DFT results

| Crystal | Symmetry | Case | Method | Remark | Result |
|---|---|---|---|---|---|
| LaSc3Al8 | Cm | Mg substituting for Sc (next to 12 Al, 3 La and 1 Sc), 1 in 9 | DFT (PBEsol) | - | DOS within ~0.4 eV of E_F 0.573 states/eV per atom |
| Cd₅ZnSe₃TeS₂ | No. 6 | - | DFT-LDA | doubtful: it includes the strain energy of another functional's geometry | mixing energy relative to ZnCd₅Se₃Te₃ and ZnCd₅Se₃S₃ in the Pm structure 10.44 meV per atom |
| Ga₄CuIr₂Sr | No. 166 | (112̄0) slab, 6.3 Å thick | vdW-DF-cx | doubtful: it includes the strain energy of another functional's geometry | surface energy per unit area 1.32 J/m2 |
| ReCsCl₆ | - | (112̄0) thin film, roughly 14 angstroms thick, using the ordered phase's crystallographic axes | DFT (PBEsol) | - | net spin moment 0.25 μB/atom |
| HgPd₅Se | No. 123 | neutral point defect Pdᵢ, 28-atom host supercell | HSE06 hybrid DFT | - | DOS within ~0.4 eV of E_F 0.338 states/eV per atom |
| GaIn₃P₃Sb | No. 38 | (010) slab, 16.7 Å thick | HSE06 hybrid DFT | - | calculated min. direct gap 0.765 eV |
| AlAuNiZr | No. 164 | (101̄0) slab, 7.4 Å thick | WC | doubtful: it includes the strain energy of another functional's geometry | surface energy per unit area 2.34 J/m2 |
| lithium niobate-type ZnGeO₃ | - | point defect Nb_{Ge}, 1-in-8 replacement | r2SCAN+rVV10 | - | substitutional energy -2.04 eV |
| Pd₁₂Mo | No. 204 | neutral point defect Mo_{Pd}, 26-atom host supercell, Pd-rich regime | HSE06 hybrid DFT | doubtful: it includes the strain energy of another functional's geometry | defect formation enthalpy ΔH_f 0.60 eV |
| AlGaInSb₃ | No. 156 | - | r2SCAN+D3(BJ) | - | formation energy from the elements -0.20 eV atom⁻¹ |
| AlGa₂In₃Sb₆ | No. 6 | - | r2SCAN meta-GGA | - | lattice parameter along the a axis 7.791 Å; lattice constant b 4.486 Å; unit cell dimension c 10.98 Å |
| Ge₃S₂I₂ | No. 12 | two-dimensional crystal, 1L | r2SCAN meta-GGA | - | ionization potential 5.40 eV |